First-principles data

Q: What does r²SCAN on HSE06 geometries give for Al-site Ir (Ir_Al) in wurtzite AlN (charge -1, spin 3/2, about C3v symmetry, nucleus: N with 3 Al at 1.84 to 1.85 Å and 1 Ir at 2.14 Å, 2.14 Å from the atom with the most spin, mean of 3 alike)?
A: The quadrupole coupling eQVzz/h of ¹⁴N is 1.63 MHz and the net spin on the atom (in its Voronoi cell) is 0.184 electrons.